La2ScPt4Ga3 in P-4m2 by DFT (r2SCAN) => formation enthalpy -1.1 eV/atom
EuHg2In in Fm-3m by DFT (r2SCAN) => wavelength of the dip in R(λ) 410 nm, dip reflectivity R_dip 46 %
Ti3Rh4In in Pmma by DFT (r2SCAN) => orbital-resolved DOS at E_F for Ti 3d (eV⁻¹ per Ti atom) 1.15, orbital-resolved DOS at E_F for Rh 4d (eV⁻¹ per Rh atom) 0.56, orbital-resolved DOS at E_F for In 5s (eV⁻¹ per In atom) 0.026, orbital-resolved DOS at E_F for In 5p (eV⁻¹ per In atom) 0.25
Na2Ba2B10O17(OH)2 in C2 by DFT (r2SCAN) => computed band gap E_g 5.5 eV
Na2ScPuSe4 in P2/m by r2SCAN+rVV10 => computed smallest direct gap 0.73 eV, computed SOC-corrected band gap 0.57 eV
CaCo2PtSi2 in Imma by DFT (r2SCAN) => CIELAB lightness L* 75, a* (CIELAB colour) 0.00, b* coordinate in CIELAB colour space 3, CIELAB chroma C* 3
C6H12Cl4N2O2Sn in P-1 by r2SCAN+rVV10 => average volume of nitrogen atoms by Bader partitioning 16.7 Å^3, average volume of hydrogen atoms by Bader partitioning 5.2 Å^3, average volume of tin atoms by Bader partitioning 12.9 Å^3, average volume of carbon atoms by Bader partitioning 8.0 Å^3, average volume of oxygen atoms by Bader partitioning 15.2 Å^3, average volume of chlorine atoms by Bader partitioning 32.9 Å^3
BaCdSbI in R-3m by r2SCAN+rVV10 => distance between the nearest cadmium and antimony atoms 2.92 Å, distance between the nearest barium and iodine atoms 3.40 Å
Ta5RhIr4 in P4/mmm by DFT (r2SCAN) => density of states at the Fermi level 0.69 per eV per atom
Y3NiAg in C2/m by DFT (r2SCAN) => occupation n_4d per Y atom 2.1, barycentre of the filled part of the Y 4d band referenced to the Fermi energy -1.51 eV, occupation n_3d per Ni atom 8.9, barycentre of the filled part of the Ni 3d band referenced to the Fermi energy -2.11 eV, occupation n_4d per Ag atom 9.8, barycentre of the filled part of the Ag 4d band referenced to the Fermi energy -5.15 eV
InZrTaO6 in P-31c by hybrid DFT (HSE06) => computed smallest direct gap 4.68 eV, computed SOC-corrected band gap 4.53 eV, computed min. direct gap (incl. SOC) 4.68 eV
NaZnCrF6 in P-31c by r2SCAN+U => effective mass of electrons 31.00 m_0
V2CoIrGe2 in Pm by DFT (r2SCAN) => formation enthalpy -0.4 eV/atom
Mg5WRh6 in Immm by DFT (r2SCAN) => interband imaginary permittivity ε″ at 3 eV 17, interband imaginary permittivity ε″ at 5 eV 7.3
SrIn6Ga2 in P4/mmm by DFT (r2SCAN) => C11 57.9 GPa, C12 36.8 GPa, C13 34.2 GPa, C33 57.8 GPa, C44 3.0 GPa, C66 16.2 GPa
FeSi-type PtGa by DFT (r2SCAN) => ε′(633 nm) 7.4, imaginary permittivity ε″ at 633 nm 17